Calculated properties

| Crystal | Symmetry | Functional | Remark | Ordinary weak-field Hall coefficient at 295 K (negative if electron-like) (field along a) [×10⁻¹⁰ m³/C] | Ordinary weak-field Hall coefficient at 295 K (negative if electron-like) (field along c) [×10⁻¹⁰ m³/C] | Ordinary weak-field Hall coefficient at 295 K (negative if electron-like) (averaged over directions) [×10⁻¹⁰ m³/C] | Phonon-limited Hall mobility at 295 K (from the means over directions) [cm²/(V s)] |
|---|---|---|---|---|---|---|---|
| Cu2Sc | I4/mmm | r2SCAN + Boltzmann transport with electron-phonon scattering | this method missed its lab check on Hall coefficients for a constant mean free path | -2.23 | 1.57 | -0.964 | 7.6 |